DFT results

## ZrO₂ (Pca2₁), substitutional Re on the Zr site
HSE06 results
nearest-neighbour distance d_NN of Re (neighbour: O), charge -5: 2.02 angstrom
off-centre displacement of the Re atom at charge -5: 0.99 angstrom